DFT results

[r²SCAN+rVV10] wurtzite GaN with Gd on 16.7% of the cation sites, stress-free, one quasi-random Ga40Gd8N48 cell (remark: not checked against measurements): longitudinal acoustic velocity along c (open circuit) = 6.75 km s⁻¹
[r²SCAN] La-substituted wurtzite GaN (33.3% cation-site substitution), (0001) film, biaxial strain ε = -3%, one Ga32La16N48 quasirandom cell, no domain walls (remark: the same calculation in r2SCAN+rVV10 missed its lab check; functionals disagree widely): d33,eff of a clamped film along the film normal = -1.97 pm/V
[unimolecular rate theory on ωB97M(2)//PBE0-D3(BJ)] gaseous Cu(iPr-amd), 10 Pa in 100 Pa of N2, iPr-amd: N,N'-diisopropylacetamidinate (remark: the same calculation in ωB97M-V missed its lab check on main-group rates; the vapour is mostly oligomers, which may decompose faster; faster routes may be missing): log10 of the total one-step unimolecular decomposition rate by way of monomers in s⁻¹ (100 °C) = -23.7, log10 of the total one-step unimolecular decomposition rate by way of monomers in s⁻¹ (200 °C) = -13.4, log10 of the total one-step unimolecular decomposition rate by way of monomers in s⁻¹ (300 °C) = -6.9, log10 of the total one-step unimolecular decomposition rate by way of monomers in s⁻¹ (400 °C) = -2.6, temperature at which the total one-step unimolecular decomposition rate by way of monomers reaches 0.01 s⁻¹ = 420 °C
[HSE06] monoclinic zirconium(IV) oxide, lanthanum replacing zirconium, charge 0, spin 1/2, about C1 symmetry, nucleus: O with 2 Zr at 2.05 to 2.12 Å, 1 O at 2.10 Å and 1 La at 2.37 Å, with the most spin (remark: a lower, rearranged state exists): p contribution to the site's PAW-sphere spin magnetisation = 0.426 electrons
[transition-state theory on rev-vdW-DF2//r²SCAN+rVV10] wurtzite CoO(0001) with 5.7 bridging OH per nm² (a model of native cobalt oxide), MoO2Cl2 adsorbed, 1.40 nm² slab cell, gas phase at 10 Pa (remark: not checked against measurements; includes a rearrangement of the surface; this method nearly closes the oxide's gap): base-10 logarithm of the equilibrium fractional coverage of the intact adsorbate at 250 °C, without reactions = 0.0
[a collision-limit estimate on ωB97M(2)//PBE0-D3(BJ) with Lindemann falloff] gas-phase reaction RhH(PF3)4 → Rh(PF3)4 + H (remark: not checked against measurements): log10 of the upper-bound first-order rate constant (s⁻¹) at 300 °C under 100 Pa of N2 = -11.9
[r²SCAN on PBEsol geometries] cubic molybdenum (Mo) [Im-3m], substitutional Ir on the Mo site at the 1/2⟨111⟩ edge dislocation, dislocation with b = 1/2⟨111⟩ lying along ⟨112⟩ in the (110) slip plane, defect–image distance 7.7 Å along the line (remark: this method missed its lab check in other metals): defect–dislocation binding energy, positive for attraction = 1.12 eV
[HSE06 ΔSCF on r²SCAN+rVV10 geometries] hydroxylated α-cristobalite SiO2(101) (single silanols, 4.9 OH/nm²), C atom (in C2H6In; bonded to 3 H and In; one of 2 alike) of the adsorbed product of the step O-H* + InMe3 → O-InMe2* + CH4, θ = 0.61 nm⁻² (remark: not checked against measurements; the product may have lower forms): C 1s binding energy shift with respect to C bound to 3 H and one In in gaseous trimethylindium = -0.02 eV
[PBEsol + dilute-defect thermodynamics] rhombohedral calcium disilicide (CaSi2) [R-3m], silicon-site vacancy, Si 6c site with nearest-neighbor Si at 2.38 Å (remark: not checked against measurements): low-temperature effective formation energy at exact stoichiometry = 0.98 eV
[r²SCAN + spin-orbit coupling + Boltzmann transport with a constant mean free path] orthorhombic Pt5Al3 [Pbam], r2SCAN-optimized geometry with lattice parameters c < a < b (remark: the same calculation in r2SCAN missed its lab check): nH(295 K) from the magnitude of the mean Hall coefficient = 1.20 ×10²² cm⁻³, carrier Hall mobility normalised to a mean free path of 1 nm at 295 K = 2.49 cm²/Vs
[ωB97M-V//r²SCAN+rVV10] F-terminated α-Al2O3(0001) (10.2 F/nm²), reaction AlBr3* → Al vacancy + AlBr3(g) at a top Al atom (originally bonded to 3 F and 3 O), 1.37 nm² cell of a rebuilt version of the surface (remark: not checked against measurements; a state may be metastable; the starting site has a lower form; the surface has many rebuilt forms, and lower ones may exist): ΔE_des of the etch product = 4.29 eV
[PBE0-D3(BJ)] gaseous InMe2(CH2Ph): permanent electric dipole moment = 1.06 D, HOMO eigenvalue = -5.97 eV, theoretical frontier orbital energy gap = 4.95 eV, ZPVE = 494.4 kJ/mol, standard-state entropy at 298 K = 476 J/(mol K), harmonic IR peak position of the most intense band = 732 cm-1